r2SCAN+rVV10 gives trimethylaluminium adsorbed on a full inhibitor layer of aniline (bound by aniline + OH* → C6H6N* + H2O; 4.5 per nm²) on amorphous Al2O3 with 7.2 OH per nm² (1.11 nm² cell) (remark: one patch of a glass that a learned potential made; the slab has a lower form) a minimum interatomic distance between Al of the adsorbed molecule and C of the inhibitor layer of 2.53 Å, a height of the precursor's Al relative to the undisturbed layer's topmost non-H atom of 2.0 Å and a net Bader charge on the adsorbed molecule of -0.02 e.
r2SCAN+rVV10 predicts that triethylaluminium adsorbed on a full inhibitor layer of (dimethylamino)trimethylsilane (bound by SiMe3(NMe2) → SiC5H14N* + ½ H2; 2.0 per nm²) on clean (110) surface of tungsten (surface cell area 1.48 nm²) has a minimum interatomic distance between Al of the adsorbed molecule and C of the inhibitor layer of 2.64 Å, a height of the precursor's Al relative to the undisturbed layer's topmost non-H atom of 2.1 Å and a net Bader charge on the adsorbed molecule of -0.02 e.